Task: estimate the r2SCAN meta-GGA result for a Sb_As center in trigonal As1 B2 In1 P2 (P3m1) (1 out of 4).
Answer: DOS near EF (about ±0.4 eV) 0.121 states/eV per atom